According to LAK on r2SCAN geometries, a Zn atom (bonded to 4 O; 3.08 Å from the defect) at interstitial H (charge -1; as H on metal; nearest metals Zn at 1.7 Å, Ga at 1.7 Å, Ga at 2.7 Å, Zn at 2.8 Å and Zn at 3.1 Å) in Ga-Zn-O in the amorphous phase (Ga:Zn at. ratio 1:2) (remark: such values missed their lab check; a learned potential made the glass; usually not the lowest form at this charge) has a quadrupole coupling C_Q of ⁶⁷Zn of 26.0 MHz.
At the r²SCAN level, a Zn atom (bonded to 4 O; 2.69 Å from the defect) at interstitial H (charge +1; as a hydroxyl; nearest metals In at 2.6 Å, In at 2.6 Å, Zn at 2.7 Å, Zn at 2.7 Å and In at 3.0 Å) in a-InGaZnO (In:Ga:Zn = 5:1:6) (remark: such values missed their lab check; a learned potential made the glass; the sign means little, as η is near 1) shows a quadrupole coupling C_Q of ⁶⁷Zn of -12.6 MHz and a field-gradient asymmetry η of 0.98.